{"compound": "orthorhombic nickel germanide", "system": "(100)-oriented surface, 10.6 Å thick layer", "method": "DFT (PBE)", "density of states N(E) averaged over approximately EF ± 0.2 eV [states/eV per atom]": 0.442}
{"compound": "PdAsSe", "space_group": "P213", "system": "(110) surface, 8.6 Å film", "method": "DFT (r2SCAN)", "density of states N(E) averaged over approximately EF ± 0.2 eV [states/eV per atom]": 0.406}
{"compound": "TaMoS₄", "space_group": "Pm", "system": "2D form, 2-layer slab", "method": "PW91", "density of states N(E) averaged over approximately EF ± 0.2 eV [states/eV per atom]": 0.468}
{"compound": "Co₂NiCu₂", "space_group": "Immm", "system": "(001)-oriented surface, 6.2 Å thick layer", "method": "DFT (PBEsol)", "density of states N(E) averaged over approximately EF ± 0.2 eV [states/eV per atom]": 1.482, "spin polarisation near the Fermi level [%]": -76.39, "largest local spin magnetic moment μ_spin [μB]": 1.869}
{"compound": "HfMoN₂", "space_group": "P6̄m2", "system": "(112̄0)-oriented surface, 4.5 Å thick layer", "method": "DFT (PBEsol)", "density of states N(E) averaged over approximately EF ± 0.2 eV [states/eV per atom]": 0.586}
{"compound": "TiVSi4", "space_group": "Amm2", "system": "(010) surface, 3.5 Å film", "method": "DFT (PBEsol)", "density of states N(E) averaged over approximately EF ± 0.2 eV [states/eV per atom]": 1.222}
{"compound": "Ta₃Ge₅Si", "space_group": "C2", "system": "(001)-oriented surface, 6.7 Å thick layer", "method": "DFT (PBEsol)", "density of states N(E) averaged over approximately EF ± 0.2 eV [states/eV per atom]": 0.697}
{"compound": "manganese (Mn)", "space_group": "Fm3̄m", "method": "DFT (PBEsol)", "remark": "doubtful", "density of states N(E) averaged over approximately EF ± 0.2 eV [states/eV per atom]": 1.425, "⟨vF⟩ [10⁵ m/s]": 4.110}
{"compound": "ordered CdS₀.₅Se₀.₅", "space_group": "P4/mmm", "method": "PBE+D3", "remark": "doubtful", "density of states N(E) averaged over approximately EF ± 0.2 eV [states/eV per atom]": 0.089}
{"compound": "AuCuAl₂", "space_group": "P2₁/m", "system": "(001)-oriented surface, 12.6 Å thick layer", "method": "DFT (PBEsol)", "remark": "doubtful", "density of states N(E) averaged over approximately EF ± 0.2 eV [states/eV per atom]": 0.312}
{"compound": "CoNi₃Si₄", "system": "(100) surface slab, ~8 Å thick, indexed on the ordered crystal's axes, outermost Si replaced by Sn", "method": "DFT (LDA)", "density of states N(E) averaged over approximately EF ± 0.2 eV [states/eV per atom]": 0.391}
{"compound": "TiNbAlC", "space_group": "P6̄m2", "system": "(112̄0)-oriented surface, 7.6 Å thick layer", "method": "DFT (PBEsol)", "density of states N(E) averaged over approximately EF ± 0.2 eV [states/eV per atom]": 0.590}
{"compound": "Bi2TeSe", "space_group": "R-3m", "system": "(11-20) surface, 7.0 Å film", "method": "PBEsol+D3", "density of states N(E) averaged over approximately EF ± 0.2 eV [states/eV per atom]": 0.617}
{"compound": "germanium (Ge)", "space_group": "P6₃/mmc", "system": "(0001)-oriented surface, 17.4 Å thick layer", "method": "revPBE", "density of states N(E) averaged over approximately EF ± 0.2 eV [states/eV per atom]": 0.376}
{"compound": "ordered Hf₀.₅Ti₀.₅SSe", "space_group": "Pm", "system": "2D form, 1L", "method": "DFT (PBEsol)", "remark": "doubtful", "density of states N(E) averaged over approximately EF ± 0.2 eV [states/eV per atom]": 0.125}
{"compound": "Co₂NiSi₆", "space_group": "P3̄m1", "system": "(112̄0)-oriented surface, 3.8 Å thick layer", "method": "DFT (PBE)", "density of states N(E) averaged over approximately EF ± 0.2 eV [states/eV per atom]": 0.512}
{"compound": "NbC", "space_group": "P63/mmc", "system": "(0001) surface, 4.4 Å film", "method": "DFT (PBE)", "density of states N(E) averaged over approximately EF ± 0.2 eV [states/eV per atom]": 0.487}
{"compound": "FeCoNi", "space_group": "I4mm", "system": "(100)-oriented surface, 4.9 Å thick layer", "method": "DFT (r2SCAN)", "density of states N(E) averaged over approximately EF ± 0.2 eV [states/eV per atom]": 0.923, "spin polarisation near the Fermi level [%]": -64.94, "largest local spin magnetic moment μ_spin [μB]": 3.056}
{"compound": "niobium (Nb)", "system": "(110) surface slab, approximately 12 Å thick", "method": "DFT (PBEsol)", "density of states N(E) averaged over approximately EF ± 0.2 eV [states/eV per atom]": 1.425}
{"compound": "Ni₃Ga₂Sb₂", "space_group": "C2/m", "system": "(110)-oriented surface, 10.9 Å thick layer", "method": "DFT (PBE)", "density of states N(E) averaged over approximately EF ± 0.2 eV [states/eV per atom]": 0.480}
{"compound": "NiSb2", "space_group": "Pnnm", "method": "DFT (PBE)", "density of states N(E) averaged over approximately EF ± 0.2 eV [states/eV per atom]": 0.412}
{"compound": "HfTa₂Ge₆", "space_group": "C222", "system": "(001)-oriented surface, 20.5 Å thick layer", "method": "DFT (r2SCAN)", "density of states N(E) averaged over approximately EF ± 0.2 eV [states/eV per atom]": 0.435}
{"compound": "Au₂Ni₃Sn₂", "space_group": "C2/m", "system": "(001)-oriented surface, 5.0 Å thick layer", "method": "AM05", "density of states N(E) averaged over approximately EF ± 0.2 eV [states/eV per atom]": 0.625}
{"compound": "Fe₂Co", "system": "(001) surface slab, ~12 Å slab cut parallel to {110} of the cubic parent structure, with Mo occupying the outermost Fe sites", "method": "DFT (PBE)", "density of states N(E) averaged over approximately EF ± 0.2 eV [states/eV per atom]": 1.141, "spin polarisation near the Fermi level [%]": -40.26, "largest local spin magnetic moment μ_spin [μB]": 2.502}
{"compound": "MnP-type iridium monosilicide", "system": "(001)-oriented surface, 12.5 Å thick layer", "method": "DFT (PBE)", "density of states N(E) averaged over approximately EF ± 0.2 eV [states/eV per atom]": 0.463}
{"compound": "Cu", "system": "(110) film, about 9 Å thick", "method": "DFT (r2SCAN)", "density of states N(E) averaged over approximately EF ± 0.2 eV [states/eV per atom]": 0.273}
{"compound": "AuCu3-type LuPd₃", "method": "DFT (PBEsol)", "density of states N(E) averaged over approximately EF ± 0.2 eV [states/eV per atom]": 0.595, "⟨vF⟩ [10⁵ m/s]": 3.995}
{"compound": "LaNiGa2", "space_group": "Cmmm", "method": "DFT (PBE)", "density of states N(E) averaged over approximately EF ± 0.2 eV [states/eV per atom]": 0.728}
{"compound": "LaNi2SiGe", "space_group": "I4mm", "system": "(110) surface, 6.2 Å film", "method": "DFT (LDA)", "density of states N(E) averaged over approximately EF ± 0.2 eV [states/eV per atom]": 0.670}
{"compound": "Zn₃SiSe", "space_group": "P3m1", "method": "DFT (LDA)", "density of states N(E) averaged over approximately EF ± 0.2 eV [states/eV per atom]": 0.172}
{"compound": "Heusler Ni2MnSn", "space_group": "Fm-3m", "system": "(110) surface, 6.3 Å film", "method": "DFT (PBEsol)", "density of states N(E) averaged over approximately EF ± 0.2 eV [states/eV per atom]": 0.587, "spin polarisation near the Fermi level [%]": -17.55, "largest local spin magnetic moment μ_spin [μB]": 3.774}
{"compound": "K₄ZnCSe", "space_group": "R3m", "system": "(112̄0)-oriented surface, 13.8 Å thick layer", "method": "DFT (PBEsol)", "remark": "doubtful", "density of states N(E) averaged over approximately EF ± 0.2 eV [states/eV per atom]": 0.190}